DFT results

* Ta3Al (Cmcm, No. 63): DFT (r2SCAN) mean Bader basin volume V_Bader of Ta 18.6 Å^3, mean Bader basin volume V_Bader of Al 13.7 Å^3
* Li4Y3ScS8 (R-3m, No. 166): DFT (r2SCAN) mean Bader basin volume V_Bader of Li 3.9 Å^3, mean Bader basin volume V_Bader of Y 14.0 Å^3, mean Bader basin volume V_Bader of Sc 10.3 Å^3, mean Bader basin volume V_Bader of S 31.2 Å^3
* KPaN2 (R-3m, No. 166): DFT (r2SCAN) mean Bader basin volume V_Bader of K 20.1 Å^3, mean Bader basin volume V_Bader of Pa 17.6 Å^3, mean Bader basin volume V_Bader of N 16.9 Å^3
* SrMg3Pd2 (P6/mmm, No. 191): DFT (r2SCAN) mean Bader basin volume V_Bader of Sr 20.6 Å^3, mean Bader basin volume V_Bader of Mg 9.5 Å^3, mean Bader basin volume V_Bader of Pd 41.2 Å^3
* CaBiFe2O6 (I4mm, No. 107): r2SCAN+U mean Bader basin volume V_Bader of Ca 12.5 Å^3, mean Bader basin volume V_Bader of Bi 17.7 Å^3, mean Bader basin volume V_Bader of Fe 6.9 Å^3, mean Bader basin volume V_Bader of O 12.3 Å^3
* Sc5Te8 (C2/m): r2SCAN+rVV10 mean Bader basin volume V_Bader of Sc 11.7 Å^3, mean Bader basin volume V_Bader of Te 41.7 Å^3
* Zr10MnBi5 (I422, No. 97): DFT (r2SCAN) mean Bader basin volume V_Bader of Zr 18.9 Å^3, mean Bader basin volume V_Bader of Mn 20.5 Å^3, mean Bader basin volume V_Bader of Bi 31.4 Å^3
* KAg2AcI6 (R-3, No. 148): r2SCAN+rVV10 mean Bader basin volume V_Bader of K 22.0 Å^3, mean Bader basin volume V_Bader of Ag 28.8 Å^3, mean Bader basin volume V_Bader of Ac 27.1 Å^3, mean Bader basin volume V_Bader of I 55.4 Å^3
* ordered Rb1.5Li0.5TlI3 (C2/m, No. 12): r2SCAN+rVV10 mean Bader basin volume V_Bader of Rb 30.3 Å^3, mean Bader basin volume V_Bader of Li 4.9 Å^3, mean Bader basin volume V_Bader of Tl 34.0 Å^3, mean Bader basin volume V_Bader of I 57.1 Å^3
* AgIrF5 (C2/c, No. 15): DFT (r2SCAN) mean Bader basin volume V_Bader of Ag 19.7 Å^3, mean Bader basin volume V_Bader of Ir 12.7 Å^3, mean Bader basin volume V_Bader of F 14.4 Å^3
* YbCr4Al8 (I4/mmm): DFT (r2SCAN) mean Bader basin volume V_Bader of Yb 16.3 Å^3, mean Bader basin volume V_Bader of Cr 16.7 Å^3, mean Bader basin volume V_Bader of Al 16.0 Å^3
* Hf3VIn2C2 (P3m1, No. 156): DFT (r2SCAN) mean Bader basin volume V_Bader of Hf 14.0 Å^3, mean Bader basin volume V_Bader of V 11.0 Å^3, mean Bader basin volume V_Bader of In 26.5 Å^3, mean Bader basin volume V_Bader of C 13.6 Å^3